| crystal | space group | method | result |
|---|---|---|---|
| Cu-Au-Zn compound CuAu₆Zn₃ | #11 | r²SCAN | partial DOS of Cu 3d states at EF per eV and Cu atom 0.084; partial DOS of Au 5d states at EF per eV and Au atom 0.067; partial DOS of Zn 3d states at EF per eV and Zn atom 0.005 |
| La₄As₃Se | #139 | r²SCAN+rVV10 | partial DOS of La 5d states at EF per eV and La atom 0.38; partial DOS of La 4f states at EF per eV and La atom 0.056; partial DOS of As 4s states at EF per eV and As atom 0.001; partial DOS of As 4p states at EF per eV and As atom 0.067; partial DOS of Se 4p states at EF per eV and Se atom 0.032 |
| lutetium cobalt germanide LuCoGe | #62 | r²SCAN | partial DOS of Lu 5d states at EF per eV and Lu atom 0.31; partial DOS of Lu 4f states at EF per eV and Lu atom 0.003; partial DOS of Co 3d states at EF per eV and Co atom 0.51; partial DOS of Ge 4s states at EF per eV and Ge atom 0.014; partial DOS of Ge 4p states at EF per eV and Ge atom 0.18 |
| silver chromium tantalum sulfide Ag₂Cr₃TaS₈ | #17 | r²SCAN | partial DOS of Ag 4d states at EF per eV and Ag atom 0.082; partial DOS of Cr 3d states at EF per eV and Cr atom 0.065; partial DOS of Ta 5d states at EF per eV and Ta atom 0.41; partial DOS of S 3p states at EF per eV and S atom 0.11 |
| FeNi9Cu2 | P4/mmm | r²SCAN | partial DOS of Fe 3d states at EF per eV and Fe atom 0.35; partial DOS of Ni 3d states at EF per eV and Ni atom 0.70; partial DOS of Cu 3d states at EF per eV and Cu atom 0.25 |
| Rh3B2 | Fdd2 | r²SCAN | partial DOS of Rh 4d states at EF per eV and Rh atom 0.62; partial DOS of B 2p states at EF per eV and B atom 0.12 |
| Ni-Pt-Al compound Ni₂Pt₆Al | #12 | r²SCAN | partial DOS of Ni 3d states at EF per eV and Ni atom 0.89; partial DOS of Pt 5d states at EF per eV and Pt atom 0.51; partial DOS of Al 3p states at EF per eV and Al atom 0.13 |
| hafnium titanium cobalt arsenide Hf₃Ti₃CoAs₂ | #189 | r²SCAN | partial DOS of Hf 5d states at EF per eV and Hf atom 0.69; partial DOS of Ti 3d states at EF per eV and Ti atom 1.12; partial DOS of Co 3d states at EF per eV and Co atom 0.75; partial DOS of As 4s states at EF per eV and As atom 0.006; partial DOS of As 4p states at EF per eV and As atom 0.048 |